First-principles data

Si on the C site adjacent to a vanadium atom occupying a Si lattice site in 4H-SiC (P6_3mc, hexagonal) (4H polytype, charge +2, spin 1/2, on the hexagonal site of C and the hexagonal site of Si, about Cs symmetry, nucleus: C with 4 Si at 1.86 to 1.89 Å, 4.03 Å from the atom with the most spin) was studied in r2SCAN on HSE06 geometries (remark: in a test radical the isotropic part was over 25% off the all-electron value), where its isotropic ¹³C hyperfine coupling a equals 6.22 MHz and its axial ¹³C hyperfine coupling b (A∥ = a + 2b) equals 0.98 MHz.
A substitutional N dopant adjacent to a substitutional Si dopant in diamond (C) (charge 0, spin 1/2, about Cs symmetry, nucleus: C with 4 C at 1.53 to 1.55 Å, 2.34 Å from the atom with the most spin, mean of 2 alike) was studied in DD-PBE0 on HSE06 geometries, where its isotropic ¹³C hyperfine coupling a equals 38.2 MHz, its axial ¹³C hyperfine coupling b (A∥ = a + 2b) equals 3.28 MHz and its net spin on the atom (in its Voronoi cell) equals 0.031 electrons.